First-principles data

According to r2SCAN, a Sr atom occupying a Ti lattice site in rutile titanium dioxide (P42/mnm) has an off-centre displacement of the Sr atom at charge 0 of 0.59 Å.